Simulation summary

1. Mo2NbS8W [Cm, no. 8], under an applied pressure of 3 GPa: PBE+D3(BJ) volume 16.8 Å³/atom
2. AsNa3Se3 [P2_13, no. 198]: DFT-PBE volume 26.0 Å³/atom